First-principles data

1. 6H-SiC [No. 186]: DFT (r2SCAN) ε(0) 9.9 [experiment: static permittivity 9.6 (6H, 298 K)]